PBE0 run on Ga3AsSb2 [Imm2], +5.4% shear strain between [010] and [001] finished: computed energy gap = 1.15 eV
HSE06@PBE run on Ge3N4 [No. 159], -1% biaxial strain parallel to (0001) finished: computed E_g^dir = 4.002 eV
HSE06@PBE run on MoWSeTe3 [No. 156], -1.5% biaxial strain parallel to (0001) finished: computed energy gap = 1.08 eV
DFT (LDA) run on WMoSe4 [P-6m2] finished: cell volume per atom = 19.6 Å3/atom
HSE06@PBE run on SnGeSi4O12 [No. 5], -2.4% biaxial strain parallel to (001) finished: computed E_g^dir = 5.724 eV
rSCAN run on KMgSb (potassium magnesium antimonide) [No. 129], -4.5% biaxial (001) strain at constant perpendicular cell length (remark: doubtful) finished: reciprocal of the direction-averaged inverse hole effective mass = 0.502 m_e
DFT-PBEsol run on BaSrRu2O6 (barium strontium ruthenium oxide) [No. 38] finished: ΔH_f = -1.82 eV/atom
DFT-PBEsol run on LaYGa2O6 (lanthanum yttrium gallium oxide) [No. 123], at the lattice parameters of LaYAl2O6 finished: computed energy gap = 2.94 eV